DFT results

Task: estimate the HSE06-D3(BJ)//r2SCAN+rVV10 result for the reaction O-Si(SiCl3)Cl2* + NH3 → O-SiCl2(NH2)* + SiHCl3 (co-reactant's ligand exchange; following O-H* + Si2Cl6 → O-Si(SiCl3)Cl2* + HCl; the grafted Si is bonded to one O of the surface; SiCl3 = trichlorosilyl) on α-cristobalite SiO2(101) surface with 4.9 single silanol groups/nm² (1.63 nm² supercell).
Answer: calculated initial band gap Eg of the thin slab with its surface states 6.80 eV, position of the slab's highest filled level on the vacuum scale prior to the reaction step -8.32 eV, E_LUMO − E_vac of the slab before reaction -1.52 eV, calculated thin-slab Eg at the TS including surface states 4.57 eV, calculated final-state band gap Eg of the thin slab (with surface states, without any gas-phase product) 6.25 eV and E_HOMO − E_vac of the slab after the reaction step with any gaseous product removed -7.74 eV